crystal & space group & method & result \\
\hline
monoclinic C6H6Cl2N2Pt & P2_1/c & r²SCAN+rVV10 & electrons per atom (filled shells, H 1s) 0.6; band centre from the valence band top (filled shells, H 1s) -6.49 eV; electrons per atom (filled shells, Cl 3p) 5.5; band centre from the valence band top (filled shells, Cl 3p) -2.07 eV \\
orthorhombic B3N3H12 & Pbcm & r²SCAN+rVV10 & electrons per atom (filled shells, N 2p) 4.1; band centre from the valence band top (filled shells, N 2p) -5.18 eV; electrons per atom (filled shells, H 1s) 0.7; band centre from the valence band top (filled shells, H 1s) -3.22 eV; electrons per atom (filled shells, B 2p) 2.1; band centre from the valence band top (filled shells, B 2p) -2.11 eV \\
monoclinic Rb5Hf2F13 & C2/m & DFT-r2SCAN & electrons per atom (filled shells, Rb 4p) 6.0; band centre from the valence band top (filled shells, Rb 4p) -6.82 eV; electrons per atom (filled shells, Hf 5d) 1.4; band centre from the valence band top (filled shells, Hf 5d) -2.40 eV; electrons per atom (filled shells, F 2p) 5.7; band centre from the valence band top (filled shells, F 2p) -1.29 eV \\
La2MgPd4As3 & P-4m2 & DFT-r2SCAN & electrons per atom (filled shells, La 5d) 2.1; band centre from the Fermi level (filled shells, La 5d) -2.56 eV; electrons per atom (filled shells, La 4f) 0.2; band centre from the Fermi level (filled shells, La 4f) -2.02 eV; electrons per atom (filled shells, Pd 4d) 9.3; band centre from the Fermi level (filled shells, Pd 4d) -3.35 eV \\
monoclinic C10H14CrN2NaO8 & C2/c & r²SCAN+rVV10 & electrons per atom (filled shells, N 2p) 3.3; band centre from the valence band top (filled shells, N 2p) -5.33 eV; electrons per atom (filled shells, H 1s) 0.7; band centre from the valence band top (filled shells, H 1s) -5.72 eV \\
orthorhombic Mn2ZrWO8 & Cmmm & r²SCAN+U & electrons per atom (filled shells, Mn 3d) 4.9; band centre from the valence band top (filled shells, Mn 3d) -3.54 eV; electrons per atom (filled shells, Zr 4d) 1.7; band centre from the valence band top (filled shells, Zr 4d) -4.20 eV; electrons per atom (filled shells, W 5d) 2.9; band centre from the valence band top (filled shells, W 5d) -5.11 eV \\
monoclinic Hf2Ni2Cu3 & C2/m & DFT-r2SCAN & electrons per atom (filled shells, Hf 5d) 3.2; band centre from the Fermi level (filled shells, Hf 5d) -2.70 eV; electrons per atom (filled shells, Ni 3d) 8.9; band centre from the Fermi level (filled shells, Ni 3d) -2.27 eV; electrons per atom (filled shells, Cu 3d) 9.7; band centre from the Fermi level (filled shells, Cu 3d) -3.37 eV \\
orthorhombic Rh5GaSn2 & Pbam & DFT-r2SCAN & electrons per atom (filled shells, Rh 4d) 8.4; band centre from the Fermi level (filled shells, Rh 4d) -2.53 eV; electrons per atom (filled shells, Ga 4s) 1.1; band centre from the Fermi level (filled shells, Ga 4s) -7.31 eV; electrons per atom (filled shells, Ga 4p) 2.1; band centre from the Fermi level (filled shells, Ga 4p) -3.82 eV \\
rhombohedral Cs2Hf(BO3)2 & R-3m & r²SCAN+rVV10 & electrons per atom (filled shells, Cs 5p) 5.9; band centre from the valence band top (filled shells, Cs 5p) -6.96 eV; electrons per atom (filled shells, Hf 5d) 1.7; band centre from the valence band top (filled shells, Hf 5d) -3.96 eV; electrons per atom (filled shells, B 2p) 1.1; band centre from the valence band top (filled shells, B 2p) -4.58 eV \\
cubic La4Bi3 & I-43d & r²SCAN+rVV10 & electrons per atom (filled shells, La 5d) 2.1; band centre from the Fermi level (filled shells, La 5d) -2.06 eV; electrons per atom (filled shells, La 4f) 0.1; band centre from the Fermi level (filled shells, La 4f) -1.65 eV; electrons per atom (filled shells, Bi 6s) 1.6; band centre from the Fermi level (filled shells, Bi 6s) -10.96 eV \\
Sc3Ni2 & P-3m1 & DFT-r2SCAN & electrons per atom (filled shells, Sc 3d) 1.9; band centre from the Fermi level (filled shells, Sc 3d) -1.76 eV; electrons per atom (filled shells, Ni 3d) 8.8; band centre from the Fermi level (filled shells, Ni 3d) -2.26 eV \\
hexagonal Sc3NiRu2Ga3 & P-62m & DFT-r2SCAN & electrons per atom (filled shells, Ga 4s) 1.2; band centre from the Fermi level (filled shells, Ga 4s) -6.64 eV; electrons per atom (filled shells, Ga 4p) 2.3; band centre from the Fermi level (filled shells, Ga 4p) -2.92 eV \\
triclinic Na3V(SO4)3 & P-1 & r²SCAN+U & electrons per atom (filled shells, V 3d) 3.1; band centre from the valence band top (filled shells, V 3d) -2.39 eV; electrons per atom (filled shells, S 3p) 1.2; band centre from the valence band top (filled shells, S 3p) -7.55 eV; electrons per atom (filled shells, O 2p) 4.9; band centre from the valence band top (filled shells, O 2p) -4.29 eV \\
tetragonal LaSc2Zn & P4/mmm & DFT-r2SCAN & electrons per atom (filled shells, Zn 3d) 9.9; band centre from the Fermi level (filled shells, Zn 3d) -7.16 eV \\
tetragonal La2RhPd3Sb4 & P-4m2 & DFT-r2SCAN & electrons per atom (filled shells, Pd 4d) 9.3; band centre from the Fermi level (filled shells, Pd 4d) -3.64 eV; electrons per atom (filled shells, Sb 5s) 1.6; band centre from the Fermi level (filled shells, Sb 5s) -9.93 eV; electrons per atom (filled shells, Sb 5p) 3.4; band centre from the Fermi level (filled shells, Sb 5p) -3.66 eV \\
tetragonal CaPtCuGa2 & I-4m2 & DFT-r2SCAN & electrons per atom (filled shells, Pt 5d) 9.1; band centre from the Fermi level (filled shells, Pt 5d) -3.62 eV; electrons per atom (filled shells, Cu 3d) 9.7; band centre from the Fermi level (filled shells, Cu 3d) -3.19 eV; electrons per atom (filled shells, Ga 4s) 1.3; band centre from the Fermi level (filled shells, Ga 4s) -6.84 eV \\
trigonal Sr3BiFe2O9 & P-3m1 & r²SCAN+U & electrons per atom (filled shells, Bi 6s) 0.9; band centre from the Fermi level (filled shells, Bi 6s) -9.92 eV; electrons per atom (filled shells, Bi 6p) 1.1; band centre from the Fermi level (filled shells, Bi 6p) -5.24 eV; electrons per atom (filled shells, Fe 3d) 5.6; band centre from the Fermi level (filled shells, Fe 3d) -6.32 eV \\
monoclinic Ca2BiNiO6 & P2_1/m & r²SCAN+U & electrons per atom (filled shells, Ni 3d) 8.1; band centre from the Fermi level (filled shells, Ni 3d) -3.31 eV; electrons per atom (filled shells, Bi 6s) 0.9; band centre from the Fermi level (filled shells, Bi 6s) -9.33 eV; electrons per atom (filled shells, Bi 6p) 1.1; band centre from the Fermi level (filled shells, Bi 6p) -4.65 eV \\
CePt2GeSi & P4/nmm & DFT-r2SCAN & electrons per atom (filled shells, Ge 4s) 1.4; band centre from the Fermi level (filled shells, Ge 4s) -9.16 eV; electrons per atom (filled shells, Ge 4p) 2.7; band centre from the Fermi level (filled shells, Ge 4p) -3.92 eV; electrons per atom (filled shells, Si 3p) 2.8; band centre from the Fermi level (filled shells, Si 3p) -4.07 eV \\
orthorhombic Eu3InP3 & Pnma & r²SCAN+rVV10 & electrons per atom (filled shells, P 3p) 3.8; band centre from the Fermi level (filled shells, P 3p) -2.93 eV \\
monoclinic Ni2(TeO3)Cl2 & P2_1/m & r²SCAN+U+rVV10 & electrons per atom (filled shells, Cl 3p) 5.6; band centre from the valence band top (filled shells, Cl 3p) -2.38 eV; electrons per atom (filled shells, O 2p) 5.1; band centre from the valence band top (filled shells, O 2p) -3.32 eV \\
orthorhombic potassium strontium hexanitrocuprate(II) & Fmmm & r²SCAN+U & electrons per atom (filled shells, K 3p) 6.0; band centre from the valence band top (filled shells, K 3p) -13.05 eV; electrons per atom (filled shells, Cu 3d) 9.4; band centre from the valence band top (filled shells, Cu 3d) -3.89 eV; electrons per atom (filled shells, N 2p) 2.5; band centre from the valence band top (filled shells, N 2p) -7.51 eV \\
GdIn3S6 & P21/m & DFT-r2SCAN & electrons per atom (filled shells, Gd 5d) 1.8; electrons per atom (filled shells, Gd 4f) 7.1; band centre from the valence band top (filled shells, Gd 4f) -4.56 eV; electrons per atom (filled shells, In 5s) 0.9; band centre from the valence band top (filled shells, In 5s) -6.05 eV; electrons per atom (filled shells, In 5p) 1.5 \\
tetragonal Cu2ZnO4 & I4_1/a & DFT-r2SCAN & electrons per atom (filled shells, Cu 3d) 9.0; band centre from the valence band top (filled shells, Cu 3d) -3.24 eV; electrons per atom (filled shells, Zn 3d) 9.9; band centre from the valence band top (filled shells, Zn 3d) -4.43 eV; electrons per atom (filled shells, O 2p) 5.0; band centre from the valence band top (filled shells, O 2p) -3.12 eV \\